{"compound": "rhombohedral Sc2Cd2C", "space_group": "R-3m, no. 166", "method": "DFT (r2SCAN)", "distance between the nearest scandium and carbon atoms [angstrom]": 2.27, "shortest Cd–Cd distance [angstrom]": 3.10}
{"compound": "monoclinic Ag3SbBr2Cl6", "space_group": "C2/m, no. 12", "method": "r2SCAN+rVV10", "distance between the nearest antimony and chlorine atoms [angstrom]": 2.43, "distance between the nearest silver and bromine atoms [angstrom]": 2.63}
{"compound": "Sc2PtSi2", "space_group": "C2/m", "method": "DFT (r2SCAN)", "shortest Si–Si distance [angstrom]": 2.40, "distance between the nearest platinum and silicon atoms [angstrom]": 2.41, "distance between the nearest scandium and silicon atoms [angstrom]": 2.80}
{"compound": "RhPt7Bi2Sb2", "space_group": "I4/mmm", "method": "DFT (r2SCAN)", "distance between the nearest platinum and antimony atoms [angstrom]": 2.60, "distance between the nearest platinum and bismuth atoms [angstrom]": 2.78, "shortest Pt–Pt distance [angstrom]": 2.80, "distance between the nearest rhodium and platinum atoms [angstrom]": 2.80}
{"compound": "CaRh2In5", "space_group": "Immm", "method": "DFT (r2SCAN)", "distance between the nearest rhodium and indium atoms [angstrom]": 2.61, "distance between the nearest calcium and indium atoms [angstrom]": 3.52}
{"compound": "monoclinic Li2Bi(CO3)(PO4)", "space_group": "P21, no. 4", "method": "DFT (r2SCAN)", "distance between the nearest carbon and oxygen atoms [angstrom]": 1.26, "distance between the nearest phosphorus and oxygen atoms [angstrom]": 1.54, "distance between the nearest lithium and oxygen atoms [angstrom]": 1.91, "distance between the nearest bismuth and oxygen atoms [angstrom]": 2.28}
{"compound": "monoclinic K2CePaSe4", "space_group": "P2/m, no. 10", "method": "r2SCAN+rVV10", "distance between the nearest protactinium and selenium atoms [angstrom]": 2.94, "distance between the nearest cerium and selenium atoms [angstrom]": 2.99, "distance between the nearest potassium and selenium atoms [angstrom]": 3.27}
{"compound": "triclinic CuFe(PO4)2", "space_group": "P1, no. 1", "method": "r2SCAN+U", "distance between the nearest phosphorus and oxygen atoms [angstrom]": 1.50, "distance between the nearest iron and oxygen atoms [angstrom]": 1.87, "distance between the nearest copper and oxygen atoms [angstrom]": 1.89}
{"compound": "tetragonal NaTl2Ni2F7", "space_group": "I4/mmm, no. 139", "method": "r2SCAN+U", "distance between the nearest nickel and fluorine atoms [angstrom]": 1.96, "distance between the nearest sodium and fluorine atoms [angstrom]": 2.75, "distance between the nearest thallium and fluorine atoms [angstrom]": 2.83}
{"compound": "C12H20Ca2CuN6O22", "space_group": "P-1", "method": "r2SCAN+U+rVV10", "distance between the nearest calcium and oxygen atoms [angstrom]": 2.30}
{"compound": "monoclinic C12H16Cl2CuN4O4", "space_group": "P21/c, no. 14", "method": "r2SCAN+rVV10", "distance between the nearest hydrogen and chlorine atoms [angstrom]": 2.21}
{"compound": "rhombohedral Cr2GaC (chromium gallium carbide)", "space_group": "R-3m, no. 166", "method": "DFT (r2SCAN)", "distance between the nearest chromium and carbon atoms [angstrom]": 2.00, "distance between the nearest chromium and gallium atoms [angstrom]": 2.70}
{"compound": "Ca2BiH", "space_group": "P4/nmm", "method": "DFT (r2SCAN)", "distance between the nearest calcium and hydrogen atoms [angstrom]": 2.30, "distance between the nearest bismuth and hydrogen atoms [angstrom]": 3.19}
{"compound": "Zr3Ir2CuZnGa2", "space_group": "Amm2", "method": "DFT (r2SCAN)", "distance between the nearest copper and gallium atoms [angstrom]": 2.51, "distance between the nearest copper and zinc atoms [angstrom]": 2.53, "distance between the nearest iridium and gallium atoms [angstrom]": 2.71, "distance between the nearest zirconium and iridium atoms [angstrom]": 2.76}
{"compound": "tetragonal YRuIrSi2", "space_group": "I-4m2, no. 119", "method": "DFT (r2SCAN)", "distance between the nearest iridium and silicon atoms [angstrom]": 2.38, "distance between the nearest ruthenium and silicon atoms [angstrom]": 2.38, "distance between the nearest yttrium and silicon atoms [angstrom]": 3.16}
{"compound": "K2LiPuCl5", "space_group": "Cmc21", "method": "r2SCAN+U", "distance between the nearest lithium and chlorine atoms [angstrom]": 2.28, "distance between the nearest plutonium and chlorine atoms [angstrom]": 2.82, "distance between the nearest potassium and chlorine atoms [angstrom]": 3.11}